{"compound": "LiZnSb", "space_group": "F-43m", "system": "temperature: 300", "method": "r²SCAN", "r2SCAN-BTE phonon thermal conductivity at 300 K, maximised over all directions [W m-1 K-1]": 4.56, "worst-direction phonon thermal conductivity k_ph at 300 K (Boltzmann transport, r2SCAN) [W m-1 K-1]": 4.56, "ratio of maximum to minimum directional lattice thermal conductivity at 300 K from the Boltzmann transport equation with the r2SCAN functional": 1.00, "isotopically pure average lattice thermal conductivity at 300 K (r2SCAN, BTE) [W m-1 K-1]": 4.63, "mean phonon Γ/ω at 300 K (r2SCAN BTE) [%]": 2.3, "MFP below which phonons contribute 50% of κ_lat at 300 K (r²SCAN, BTE) [nm]": 16.1}
{"compound": "baddeleyite-type scandium oxyfluoride", "method": "r²SCAN", "r2SCAN-BTE phonon thermal conductivity at 300 K, maximised over all directions [W m-1 K-1]": 9.39, "MFP below which phonons contribute 50% of κ_lat at 300 K (r²SCAN, BTE) [nm]": 10.3, "isotopically pure average lattice thermal conductivity at 300 K (r2SCAN, BTE) [W m-1 K-1]": 8.01}